BaPbHf2O6 [Pmm2], +4.5% shear strain between [001] and [010] by PBEsol (remark: without LO-TO splitting) -> highest zone-center phonon frequency 742 cm-1
SnAg5Sb [P4/mmm, No. 123] by r2SCAN -> formation energy 0.08 eV/atom
MnP-type zirconium monotelluride [Pnma, No. 62], +1.5% [010]/[001] shear strain by r2SCAN -> calculated band gap 0.00 eV
SiC2N4 [Pn-3m, No. 224], under biaxial strain of +3% in the (001) plane by HSE06 -> volume 20.6 Å³/atom
Zr2RuCo [R-3m] by PET-OMat-S (machine-learned potential) (remark: not the ground state) -> bulk modulus 157 GPa
NaBaVF6 [P312], +0.5% biaxial strain in the (0001) plane by sX-LDA -> largest spin moment on one atom 1.925 μB
Ir3CoGe2 [P-6m2, No. 187], pressure: 6 GPa by PBEsol -> density of states within about 0.2 eV of the Fermi level 0.596 states/eV per atom
KTaF6 [R-3m] by HSE06 -> volume 17.9 Å³/atom
AgMoSr2O6 [C2/m, No. 12] by optB88-vdW (remark: doubtful: it relaxed to a cell whose proportions differ from the given one's by over 8%) -> volume 13.9 Å³/atom
RhTa3 [Cmcm, No. 63] by HSE06 -> density of states within about 0.2 eV of the Fermi level 0.457 states/eV per atom
Ir3NbV2 [P4/mmm, No. 123] by HSE06 -> lowest optical phonon at the zone centre (negative if imaginary) 69.92 cm⁻¹
MoBaPO6 [P312, No. 149] by HSE06 -> largest spin moment on one atom 0.852 μB
SrN6 [Fddd, No. 70] by B1WC -> calculated smallest direct gap 4.975 eV
C28H10F8Te4 [P21/c, No. 14] by rVV10 -> lowest optical phonon at the zone centre (negative if imaginary) 12.46 cm⁻¹
W4Ge3Si5 [Cm], +1.2% biaxial strain in the (010) plane by AM05 -> calculated band gap 0.00 eV
Al7Cu5 [Amm2, No. 38] by EAM (force field) -> lowest optical phonon at the zone centre (negative if imaginary) 62.29 cm⁻¹